According to DFT (PBEsol), BeCd6Te7 (R3) (in the BeHg6Te7 lattice) has a bulk modulus of 41 GPa.
According to SevenNet-0 (machine-learned potential), As6CdSb2Si4Zn3 (P1) has a bulk modulus of 57 GPa.
According to DFT (PBEsol), Li5PS (P4/mmm) has a bulk modulus of 44 GPa.
At the DFT (PBEsol) level, As2Mg (Cmce) (in the MgP2 lattice) shows a bulk modulus of 107 GPa.
At the DFT (PBEsol) level, Ir6NbTi5 (Immm) shows a bulk modulus of 255 GPa.
According to SevenNet-l3i5 (machine-learned potential), K2NbS4V (P-6m2) has a bulk modulus of 58 GPa.
According to r2SCAN meta-GGA, RuSi2 (P4/mmm) has a bulk modulus of 190 GPa.
At the MACE-MPA-0 (machine-learned potential) level, Co7Ni2Pt (P3m1) shows a bulk modulus of 201 GPa.
According to MACE-MPA-0 (machine-learned potential), As4BeHgSi2 (I-4) has a bulk modulus of 71 GPa.
According to DFT-LDA, F6SbTl (R-3m) (starting from the R-3m structure) has a bulk modulus of 37 GPa.
At the MACE-MPA-0 (machine-learned potential) level, Zn3PbHg2S6 (P1) shows a bulk modulus of 49 GPa.
At the DFT-LDA level, CoInS2 (R-3m) shows a bulk modulus of 79 GPa.
According to r2SCAN meta-GGA, BGaSb2 (R3m) has a bulk modulus of 70 GPa.
At the rigid-ion Morse (force field) level, GeMg2O6Zr (R3) shows a bulk modulus of 209 GPa.
At the HISS+SOC level, Al3BiGaP3 (R3m) shows a bulk modulus of 80 GPa.
According to MACE-MPA-0 (machine-learned potential), Fe7Ni (P2/m) has a bulk modulus of 193 GPa.